Within r²SCAN with semicore states, an O atom (bonded to 3 In and 1 Ga at 1.97 to 2.34 Å) in amorphous InGaZnO4 of low density (5.53 g/cm³) (defect-free, quenched sample 5) (remark: such values missed their lab check; a learned potential made the glass) is found to have a nuclear quadrupole coupling constant C_Q of ¹⁷O of 2.15 MHz.
An O atom (bonded to 2 In and 1 Ga; 3.26 Å from the defect) at an O vacancy holding one H (charge +1; as H on metal; the missing O was bonded to 2 In and 1 Ga; nearest metals Ga at 1.7 Å, In at 2.1 Å, In at 2.8 Å, Ga at 3.1 Å and Ga at 3.2 Å) in amorphous InGaO_x (In/Ga = 1/1) was studied in HSE06 on r²SCAN geometries (remark: such values missed their lab check; a learned potential made the glass), where its nuclear quadrupole coupling constant C_Q of ¹⁷O equals 5.30 MHz.
Within DFT-r2SCAN, an O atom (bonded to 3 In and 1 Ga; 3.52 Å from the defect) at interstitial H (charge -1; as H on metal; nearest metals Zn at 1.8 Å, In at 1.8 Å, In at 2.8 Å, Ga at 2.9 Å and In at 3.0 Å) in amorphous phase of In-Ga-Zn-O with 4:1:1 cation stoichiometry (remark: such values missed their lab check; a learned potential made the glass; usually not the lowest form at this charge) is found to have a nuclear quadrupole coupling constant C_Q of ¹⁷O of 3.99 MHz and a quadrupolar asymmetry parameter η_Q of 0.32.
An O atom (bonded to 2 Ga and 1 Zn; to 3 Ga and 1 Zn without the defect; 2.90 Å from the defect) at interstitial H (charge -1; as a hydroxyl; nearest metals Zn at 2.2 Å, Ga at 2.5 Å, Ga at 2.7 Å, In at 2.8 Å and Ga at 3.0 Å) in amorphous phase of In-Ga-Zn-O with 1:3:2 cation stoichiometry was studied in HSE06 on r²SCAN geometries (remark: such values missed their lab check; a learned potential made the glass; it may ionize in a larger cell; metals trap two of the electrons, and in HSE06 such forms are almost never as stable as charge +1; includes a lasting rearrangement of the glass; the sign means little, as η is near 1), where its nuclear quadrupole coupling constant C_Q of ¹⁷O equals 4.20 MHz.